Crystal & System & Theory & Remark & Quadrupole coupling C_Q of ⁷¹Ga [MHz] \\
\hline
amorphous multicomponent oxide with In, Ga and Zn cations in a mole ratio of 3:2:1 & Ga atom (bonded to 4 O; 2.57 Å from the defect) at interstitial H (charge +1; as a hydroxyl; nearest metals Ga at 2.4 Å, Ga at 2.6 Å, Ga at 2.6 Å, In at 2.6 Å and In at 2.9 Å) & LAK on r2SCAN geometries & such values missed their lab check; a learned potential made the glass & -20.4 \\
In-Ga-O in the amorphous phase (In:Ga at. ratio 1:5) & Ga atom (bonded to 4 O at 1.82 to 1.88 Å), defect-free, quenched sample 6 & r2SCAN with semicore states & such values missed their lab check; a learned potential made the glass; the sign means little, as η is near 1 & 14.1 \\
Ga-Zn-O in the amorphous phase (Ga:Zn at. ratio 1:1) & Ga atom (bonded to 4 O; 3.65 Å from the defect) at an O vacancy holding two H (charge 0; as two H on metals; the missing O was bonded to 2 Ga and 1 Zn; nearest metals Ga at 1.7 Å, Ga at 2.9 Å, Ga at 3.1 Å, Zn at 3.6 Å and Ga at 3.7 Å) & HSE06 on r2SCAN geometries & such values missed their lab check; a learned potential made the glass; includes a lasting rearrangement of the glass & -14.9 \\
amorphous In-Ga-Zn oxide (In:Ga:Zn = 3:1:1) & Ga atom (bonded to 4 O at 1.79 to 1.87 Å), defect-free, quenched sample 8 & r2SCAN with semicore states & such values missed their lab check; a learned potential made the glass & 13.2 \\